DFT results

With HSE12s+SOC, we obtain for ZnCoHf in Cmcm (uniaxial strain ε = +0.75% along [100]) a calculated energy gap of 0.00 eV.
With r2SCAN, we obtain for TiVGe in P-62m a volume per atom of 15.1 Å³/atom.